Simulation summary

Crystal & Space group & Case & Method & Remark & Result \\
\hline
BaPdIn & P2_13 & (0 0 1) facet, 10.7 Å film & r2SCAN+SOC & - & near-Fermi-level density of states (DOS, window half-width ≈ 0.2 eV) 0.605 states/eV per atom \\
Ni2AgSn4 & R-3m & (10-11) facet, 10.9 Å film & HSE & - & near-Fermi-level density of states (DOS, window half-width ≈ 0.2 eV) 0.324 states/eV per atom \\
Zr4CoAg & P4/mmm & (110) surface, 9.0 Å film & r²SCAN & - & near-Fermi-level density of states (DOS, window half-width ≈ 0.2 eV) 0.930 states/eV per atom; spin polarization P close to the Fermi level 11.80 %; largest local spin magnetic moment μ_spin 1.163 μ_B \\
CrRu3 & Imm2 & - & r²SCAN & - & near-Fermi-level density of states (DOS, window half-width ≈ 0.2 eV) 0.969 states/eV per atom; average v_F 4.158 10⁵ m/s \\
CaCu2Al & R3m & - & HSE & - & near-Fermi-level density of states (DOS, window half-width ≈ 0.2 eV) 0.381 states/eV per atom; average v_F 7.583 10⁵ m/s \\
CoPd4Al5 & P4/mmm & - & r²SCAN & - & near-Fermi-level density of states (DOS, window half-width ≈ 0.2 eV) 0.286 states/eV per atom; spin polarization P close to the Fermi level 4.77 %; G_H 70.78 GPa; Young's modulus E in the Hill approximation 186.6 GPa; stiffness matrix element C11 232.0 GPa; stiffness matrix element C12 138.1 GPa \\
V4Mo & R-3m & (0001) surface, 8.7 Å film & GGA-PBEsol & - & near-Fermi-level density of states (DOS, window half-width ≈ 0.2 eV) 1.528 states/eV per atom \\
TiTa2W4 & C2/m & (0 0 1) facet, 14.2 Å film & GGA-PBEsol & - & near-Fermi-level density of states (DOS, window half-width ≈ 0.2 eV) 0.759 states/eV per atom \\
UPb2 & Cmmm & (100) surface, 6.7 Å film & GGA-PBEsol & - & near-Fermi-level density of states (DOS, window half-width ≈ 0.2 eV) 1.927 states/eV per atom; spin polarization P close to the Fermi level 21.25 % \\
BaIr2Sn2 & - & (010) film, about 12 Å thick (on the ordered crystal's own axes) & SOGGA & - & near-Fermi-level density of states (DOS, window half-width ≈ 0.2 eV) 0.544 states/eV per atom \\
BaCuAlSi2 & I-4m2 & (1 0 0) facet, 6.5 Å film & r²SCAN & doubtful: the average over energy may be far from the value at the Fermi level itself, and can even change the other way & near-Fermi-level density of states (DOS, window half-width ≈ 0.2 eV) 0.404 states/eV per atom \\
LaIr2Al2 & P4/nmm & - & optB88-vdW & - & near-Fermi-level density of states (DOS, window half-width ≈ 0.2 eV) 0.482 states/eV per atom \\
Sc4Rh2CuZn & R-3m & - & GGA-PBEsol & - & near-Fermi-level density of states (DOS, window half-width ≈ 0.2 eV) 0.632 states/eV per atom; G_H 41.47 GPa; Young's modulus E in the Hill approximation 111.5 GPa; stiffness matrix element C11 179.8 GPa; stiffness matrix element C12 92.51 GPa; stiffness matrix element C13 86.44 GPa \\
KSr2RuO5 & Immm & (010) surface, 9.1 Å film & r²SCAN & not the ground state & near-Fermi-level density of states (DOS, window half-width ≈ 0.2 eV) 0.199 states/eV per atom; spin polarization P close to the Fermi level 34.29 %; largest local spin magnetic moment μ_spin 1.548 μ_B \\
TaNbN2 & P-6m2 & - & GGA-PBEsol & - & near-Fermi-level density of states (DOS, window half-width ≈ 0.2 eV) 0.084 states/eV per atom; G_H 242.9 GPa; Young's modulus E in the Hill approximation 592.4 GPa; stiffness matrix element C11 639.2 GPa; stiffness matrix element C12 220.5 GPa; stiffness matrix element C13 154.2 GPa \\
Nb5Se2 & I4/mmm & sheet, 1 layer & LDA & - & near-Fermi-level density of states (DOS, window half-width ≈ 0.2 eV) 0.781 states/eV per atom \\
Ir2CoZn & P4mm & - & LDA & - & near-Fermi-level density of states (DOS, window half-width ≈ 0.2 eV) 0.977 states/eV per atom; average v_F 3.180 10⁵ m/s; spin polarization P close to the Fermi level 5.49 %; largest local spin magnetic moment μ_spin 0.672 μ_B \\
rock-salt NpSb & - & (0 0 1) facet, 12.2 Å film & PBEsol+D3(BJ)-ATM & - & near-Fermi-level density of states (DOS, window half-width ≈ 0.2 eV) 3.987 states/eV per atom; spin polarization P close to the Fermi level 96.49 %; largest local spin magnetic moment μ_spin 3.648 μ_B \\
B2 BeCu & - & - & HSE & - & near-Fermi-level density of states (DOS, window half-width ≈ 0.2 eV) 0.200 states/eV per atom; average v_F 14.12 10⁵ m/s \\
Y6AsN2S2 & C2/m & (1 1 0) facet, 10.6 Å film & r2SCAN+D3(BJ) & - & near-Fermi-level density of states (DOS, window half-width ≈ 0.2 eV) 0.435 states/eV per atom \\
BaCa6 & R-3 & (11-20) facet, 8.2 Å film & optB86b-vdW & - & near-Fermi-level density of states (DOS, window half-width ≈ 0.2 eV) 1.533 states/eV per atom \\
Ta4Mo3 & C2/m & (100) surface, 15.2 Å film & r²SCAN & - & near-Fermi-level density of states (DOS, window half-width ≈ 0.2 eV) 0.732 states/eV per atom \\
FeCr2S4 & C2/m & (0 1 0) facet, 4.7 Å film & GGA-PBEsol & - & near-Fermi-level density of states (DOS, window half-width ≈ 0.2 eV) 0.393 states/eV per atom; spin polarization P close to the Fermi level -34.93 %; largest local spin magnetic moment μ_spin 1.726 μ_B \\
CaRhGeSi2 & I4mm & (100) surface, 8.3 Å film & r²SCAN & doubtful & near-Fermi-level density of states (DOS, window half-width ≈ 0.2 eV) 0.475 states/eV per atom \\
W2RuIr4Cu & P3m1 & (11-20) facet, 5.5 Å film & r2SCAN+SOC & - & near-Fermi-level density of states (DOS, window half-width ≈ 0.2 eV) 1.012 states/eV per atom \\
MgMnZn6 & Amm2 & (0 1 0) facet, 12.4 Å film & GGA-PBEsol & - & near-Fermi-level density of states (DOS, window half-width ≈ 0.2 eV) 0.464 states/eV per atom; spin polarization P close to the Fermi level -22.12 %; largest local spin magnetic moment μ_spin 2.908 μ_B \\
ZrNiAuAl & P-3m1 & (10-10) surface, 7.4 Å film & N12 & - & near-Fermi-level density of states (DOS, window half-width ≈ 0.2 eV) 0.756 states/eV per atom \\
TaWMo4Al2 & R-3m & (11-20) facet, 11.1 Å film & r²SCAN & doubtful & near-Fermi-level density of states (DOS, window half-width ≈ 0.2 eV) 0.958 states/eV per atom \\
Ti3NbRu4 & P4/mmm & (1 1 0) facet, 6.5 Å film & r2SCAN+rVV10 & - & near-Fermi-level density of states (DOS, window half-width ≈ 0.2 eV) 0.713 states/eV per atom \\
Ag2Cu3 & I4/mmm & - & r2SCAN+SOC & - & near-Fermi-level density of states (DOS, window half-width ≈ 0.2 eV) 0.285 states/eV per atom \\
V3Rh2Pt & P4/mmm & (1 1 0) facet, 5.7 Å film & r2SCAN+rVV10+SOC & - & near-Fermi-level density of states (DOS, window half-width ≈ 0.2 eV) 1.103 states/eV per atom \\
Au6Ag5Sn & C2/m & (0 1 0) facet, 13.1 Å film & HSE12s & - & near-Fermi-level density of states (DOS, window half-width ≈ 0.2 eV) 0.229 states/eV per atom \\